First-principles data

HISS gives O vacancy with added N near the amorphous SiO₂/amorphous InGaZnO₄ interface (3.1 Å into the amorphous InGaZnO4 from interface 2) (remark: one site in one model; a lower structure may be missing; the passivant doesn't stay bonded at the defect; includes a wider rearrangement of the stack; an unsure charge correction; its depth differs with its charge; not checked against measurements) a binding energy of N relative to a free N atom (positive if bound), Fermi level at the VBM of amorphous InGaZnO₄ of 10.04 eV and an E_bind of N (isolated-atom reference, positive = stable against loss of the atom), EF at mid-gap of amorphous InGaZnO₄ of 4.72 eV.

r2SCAN gives O vacancy with added N near the amorphous Al₂O₃/amorphous In₃GaZn₂O₈ interface (2.6 Å into the amorphous In3GaZn2O8 from interface 1) (remark: one site in one model; the defect moves or rebonds away from this site; a lower structure may be missing; includes a wider rearrangement of the stack; an unsure charge correction; not checked against measurements) a binding energy of N relative to a free N atom (positive if bound), Fermi level at the VBM of amorphous In₃GaZn₂O₈ of 5.46 eV and an E_bind of N (isolated-atom reference, positive = stable against loss of the atom), EF at mid-gap of amorphous In₃GaZn₂O₈ of 3.69 eV.

r2SCAN gives O vacancy with added N near the amorphous ZrO₂/amorphous SiO₂ interface (1.2 Å into the amorphous ZrO2 from interface 1) (remark: one site in one model; the defect moves or rebonds away from this site; a lower structure may be missing; not checked against measurements) an E_bind of N (isolated-atom reference, positive = stable against loss of the atom), EF at mid-gap of amorphous ZrO₂ of 3.02 eV.

HSE06 predicts that an O vacancy with added N near the SiO₂/Si(001) interface (model 3) (0.3 Å into the Si from interface 1) (remark: one site in one model; not checked against measurements) has a binding energy with respect to atomic N (positive = exothermic binding), q = 0 → 0 of 5.52 eV, a binding energy relative to an isolated N atom with the Fermi level at Si midgap (positive = bound) of 5.71 eV and a binding energy referenced to a single N atom in vacuum (n-type limit with EF at the Si CBM, positive for exothermic binding) of 6.28 eV.

r2SCAN predicts that an O vacancy with added N near the interface of amorphous Hf0.5Zr0.5O2 on amorphous SiO2 (1.2 Å into the amorphous Hf0.5Zr0.5O2 from interface 1) (remark: one site in one model; not checked against measurements) has a binding energy with respect to atomic N (positive = exothermic binding), q = 0 → 0 of 6.07 eV and a binding energy with respect to atomic N (positive = exothermic binding) at EF = EC of amorphous Hf₀.₅Zr₀.₅O₂ of 9.03 eV.

HSE06 predicts that the oxygen vacancy complexed with nitrogen in the vicinity of the interface of amorphous Al₂O₃ with bixbyite-type In₂O₃(001) (1.2 Å into the amorphous Al2O3 from interface 1) (remark: one site in one model; a lower structure may be missing; the passivant doesn't stay bonded at the defect; includes a wider rearrangement of the stack; not checked against measurements) has a binding energy with respect to free atomic nitrogen (positive if bound) for EF at the valence band edge of bixbyite-type In₂O₃ of 6.48 eV.

HISS gives V_O + N near the interface of o-HfO₂(100) on amorphous SiO₂ (0.7 Å into the orthorhombic HfO2 from interface 1) (remark: one site in one model; a lower state of another sort isn't counted; the defect moves or rebonds away from this site; includes a wider rearrangement of the stack; its depth differs with its charge; not checked against measurements) a binding energy (positive if bound) relative to a free N atom (Fermi level at the VBM of orthorhombic HfO2) of 9.16 eV.

HISS gives a regular Si-Si bond with added N near the interface of SiO2 on Si0.5Ge0.5(001) strained to Si (1.6 Å into the Si0.5Ge0.5 from interface 1) (remark: one site in one model; the defect moves or rebonds away from this site; not checked against measurements) a binding energy with respect to atomic N (positive = exothermic binding), q = +1 → +1 of 8.14 eV, an energy released on binding a free N atom when EF lies at the top of the Si₀.₅Ge₀.₅ valence band of 6.84 eV and an Eb vs. free N atom (EF = Ev + Eg/2 in Si₀.₅Ge₀.₅, > 0 if bound) of 6.35 eV.

r2SCAN predicts that O vacancy with added N near the amorphous La₂O₃/amorphous HfO₂ interface (0.5 Å into the amorphous HfO2 from interface 1) (remark: one site in one model; a lower structure may be missing; not checked against measurements) has an E_bind of N (isolated-atom reference, positive = stable against loss of the atom), EF at mid-gap of amorphous La₂O₃ of 5.14 eV.